orthorhombic MnNi4Ir in Cmmm | r2SCAN | mean atoms-in-molecules (AIM) charge on Mn: 0.84 e | mean atoms-in-molecules (AIM) charge on Ni: -0.01 e | mean atoms-in-molecules (AIM) charge on Ir: -0.82 e
trigonal Ca2PdAu6 in P-3m1 | r2SCAN | formation energy per atom: -0.56 eV/atom
triclinic CsZnVP6O18 in P1 | r²SCAN+U | band-gap shift per unit pressure: 12.2 meV/GPa | computed bandgap volume deformation potential αV: -0.47 eV | computed hydrostatic deformation potential of the lowest direct gap (dE/d ln V): -0.37 eV | relative change in magnetic moment per unit volumetric strain, (dM/M)/(dV/V): 0.05 | bulk modulus −V(∂P/∂V): 38.4 GPa
monoclinic In5Ga2Bi5 in C2/m | r²SCAN+rVV10 | DOS(EF): 0.42 per eV per atom
tetragonal K2LiSbO4 in I-4, Sb-121 Mossbauer data | r2SCAN | isomer shift (IS) at the Sb site relative to InSb: 6.08 mm/s | Sb quadrupole interaction eQV_zz: -1.62 mm/s | electric field gradient Vzz at Sb: 3.70 ×10²¹ V/m² | η of the EFG at Sb: 0.00
monoclinic Sc(NH3)(NH2)F2 in P21/c | r²SCAN+rVV10 | valence-band hole effective mass at an angle of 7° to the reciprocal axis a*: 3.5 m0 | b-axis hole mass mh,b: 13 m0 | hole band mass in a direction inclined at 7° to [001]: 42 m0
La8Ir3PdTe4 in R-3m | r²SCAN+rVV10 | average volume of lanthanum atoms by Bader partitioning: 23.1 Å³ | average volume of iridium atoms by Bader partitioning: 33.5 Å³ | average volume of palladium atoms by Bader partitioning: 32.1 Å³ | average volume of tellurium atoms by Bader partitioning: 41.4 Å³
orthorhombic HfGaSi in Cmcm | r2SCAN | C44: 83.5 GPa | C55: 139 GPa | C66: 95.0 GPa